With DFT-PBE, we obtain for CrZrF$_{6}$ (space group Fm-3m) a DOS within ~0.2 eV of E$_{F}$ of 0.518 states/eV per atom, a spin polarization near E$_{F}$ of 100 % and a maximum local spin moment of 3.660 Bohr magnetons. With DFT-PBEsol, we obtain for a nanosheet of PdNb$_{2}$Se$_{6}$ (at the lattice parameters of PdNb$_{2}$S$_{6}$) a DOS within ~0.2 eV of E$_{F}$ of 0.206 states/eV per atom. With DFT-PBEsol, we obtain for MnCoNi$_{6}$ (space group P4/mmm) (+2% axial strain along [001] at fixed cross-section) a DOS within ~0.2 eV of E$_{F}$ of 1.173 states/eV per atom, a spin polarization near E$_{F}$ of -62.92 %, a maximum local spin moment of 3.265 Bohr magnetons, a strain-induced change in total energy of 4.048 meV per atom and an axial stress under uniaxial loading (tensile positive) of 5.837 GPa. Calculations on Ti$_{2}$Nb$_{2}$CN$_{3}$ (space group I4/mmm) (sheared by +3.6% between the [110] and [001] axes) with DFT (LDA) yield a DOS within ~0.2 eV of E$_{F}$ of 0.407 states/eV per atom, a strain-induced change in total energy of 6.432 meV per atom and a shear stress τ of 5.679 GPa. Calculations on Pd$_{2}$AuBi (space group Fm-3m) with DFT-PBE yield a DOS within ~0.2 eV of E$_{F}$ of 0.343 states/eV per atom and a mean carrier speed at the Fermi energy of 8.360 10⁵ m/s. With DFT-PBEsol, we obtain for HfZr$_{2}$Cr (space group Pmmm) ((010) in-plane biaxial strain of -1%) a DOS within ~0.2 eV of E$_{F}$ of 1.460 states/eV per atom, a mean carrier speed at the Fermi energy of 3.299 10⁵ m/s, a spin polarization near E$_{F}$ of -18.07 %, a maximum local spin moment of 2.203 Bohr magnetons, a strain-induced change in total energy of 1.770 meV per atom and an average of the two in-plane principal stresses (tension taken as positive) of -1.478 GPa. With WC, we obtain for CuZrH$_{6}$ (space group R-3m) a DOS within ~0.2 eV of E$_{F}$ of 0.159 states/eV per atom. Calculations on SnMoS$_{2}$Se$_{2}$ (space group P3m1) ((0001) in-plane biaxial strain of +1.6%) with r2SCAN+rVV10 yield a DOS within ~0.2 eV of E$_{F}$ of 0.155 states/eV per atom. With DFT-PBEsol, we obtain for PtPdTe$_{4}$ (space group P2/m) ((001) in-plane biaxial strain of +1%) a DOS within ~0.2 eV of E$_{F}$ of 0.449 states/eV per atom, a strain-induced change in total energy of 1.681 meV per atom and an average of the two in-plane principal stresses (tension taken as positive) of 1.117 GPa. With r2SCAN+rVV10, we obtain for TiMo (space group R-3m) a DOS within ~0.2 eV of E$_{F}$ of 1.152 states/eV per atom and a mean carrier speed at the Fermi energy of 4.269 10⁵ m/s. With revTPSS, we obtain for NbMoAs$_{2}$ (space group Pmm2) ((010) in-plane biaxial strain of +3%) a DOS within ~0.2 eV of E$_{F}$ of 0.456 states/eV per atom and a mean carrier speed at the Fermi energy of 3.440 10⁵ m/s. With DFT-PBEsol, we obtain for In$_{2}$PBi (space group R3m) (at the lattice parameters of In$_{2}$PSb) a DOS within ~0.2 eV of E$_{F}$ of 0.139 states/eV per atom. With DFT-PBEsol, we obtain for YAu (space group Pm-3m) (on the lattice of YCu) a DOS within ~0.2 eV of E$_{F}$ of 0.623 states/eV per atom and a mean carrier speed at the Fermi energy of 6.168 10⁵ m/s. With DFT-PBEsol, we obtain for RuCoPtCu (space group P4mm) a DOS within ~0.2 eV of E$_{F}$ of 0.882 states/eV per atom, a mean carrier speed at the Fermi energy of 3.157 10⁵ m/s, a spin polarization near E$_{F}$ of -19.30 % and a maximum local spin moment of 0.472 Bohr magnetons. Calculations on TiVSi$_{4}$ (space group F222) ((100) in-plane biaxial strain of +2%) with DFT-PBEsol yield a DOS within ~0.2 eV of E$_{F}$ of 0.367 states/eV per atom, a strain-induced change in total energy of 13.07 meV per atom and an average of the two in-plane principal stresses (tension taken as positive) of 7.511 GPa. With DFT-PBE, we obtain for Ni$_{2}$NF (space group P-4m2) (remark: doubtful) a DOS within ~0.2 eV of E$_{F}$ of 0.324 states/eV per atom. With TPSS, we obtain for WNbAs2P2 (space group Cm) (under uniaxial strain of +3% in the [001] direction) a DOS within ~0.2 eV of E$_{F}$ of 0.447 states/eV per atom. With DFT-PBE, we obtain for TiTaO$_{4}$ (space group I-4m2) (-1.5% strain applied along the [100] axis) a DOS within ~0.2 eV of E$_{F}$ of 0.618 states/eV per atom, a spin polarization near E$_{F}$ of 87.44 %, a maximum local spin moment of 0.667 Bohr magnetons, a strain-induced change in total energy of 0.010 meV per atom and an axial stress under uniaxial loading (tensile positive) of -1.781 GPa. With DFT-PBE, we obtain for Al$_{3}$In (space group Pm-3m) ((111) in-plane biaxial strain of +1.5%) a DOS within ~0.2 eV of E$_{F}$ of 0.466 states/eV per atom and an average of the two in-plane principal stresses (tension taken as positive) of 0.866 GPa. With DFT (LDA), we obtain for SrBaPb$_{2}$S$_{6}$ (space group I-42m) (at a pressure of 1 GPa) (remark: doubtful) a DOS within ~0.2 eV of E$_{F}$ of 0.075 states/eV per atom. Calculations on PdAuBi$_{8}$ (space group C222) with DFT-PBE yield a DOS within ~0.2 eV of E$_{F}$ of 0.581 states/eV per atom. Calculations on Co$_{3}$NiGe$_{4}$ (space group R3) ((0001) in-plane biaxial strain of -0.8%) with DFT-PBE (remark: doubtful: the k-mesh, or the interpolation on it, may be too coarse) yield a DOS within ~0.2 eV of E$_{F}$ of 0.435 states/eV per atom. With DFT (LDA), we obtain for Ga2Al2N3Sb (space group Pm) (-1.5% biaxial strain in the (001) plane) a DOS within ~0.2 eV of E$_{F}$ of 0.092 states/eV per atom, a strain-induced change in total energy of 5.315 meV per atom and an average of the two in-plane principal stresses (tension taken as positive) of -4.082 GPa. Calculations on Re$_{3}$Mn$_{3}$In$_{2}$C$_{2}$ (space group P4mm) with DFT (r2SCAN) (remark: not the ground state) yield a DOS within ~0.2 eV of E$_{F}$ of 0.706 states/eV per atom, a spin polarization near E$_{F}$ of -32.42 % and a maximum local spin moment of 2.923 Bohr magnetons.